Computed values

When La4Zn3In (R-3m, No. 166) is calculated with r²SCAN, the mean Bader charge (La) is 1.13 e, the mean Bader charge (Zn) is -1.08 e and the mean Bader charge (In) is -1.29 e.
We ran r2SCAN+rVV10 on Cm(H2PO2)3·H2O (P-1, No. 2) and found that its mean Bader charge (Cm) is 2.32 e, its mean Bader charge (H) is -0.27 e, its mean Bader charge (P) is 3.44 e and its mean Bader charge (O) is -1.49 e.